[r²SCAN ΔSCF on r²SCAN+rVV10 geometries] non-crystalline SiO2 carrying 4.1 OH per nm² of surface, N atom (in a molecule with no bond to the surface; bonded to 2 C and Ta; one of 4 alike) of intact adsorbed Ta(NMe2)5, coverage 0.69 per nm² (remark: not checked against measurements; one small patch, and a learned potential made the glass; the surface is metastable, as it has a lower form; at best metastable, as a reacted form is lower): core-level N 1s binding-energy shift (relative to N bonded to 2 C and Ta in gaseous Ta(NMe2)5, 1.45, 1.45 and 2.04 Å from its heavy neighbours) = -0.06 eV, initial-state part of the N 1s shift (relative to N bonded to 2 C and Ta in gaseous Ta(NMe2)5, 1.45, 1.45 and 2.04 Å from its heavy neighbours) = 0.62 eV, final-state (screening) part of the N 1s shift (relative to N bonded to 2 C and Ta in gaseous Ta(NMe2)5, 1.45, 1.45 and 2.04 Å from its heavy neighbours) = -0.68 eV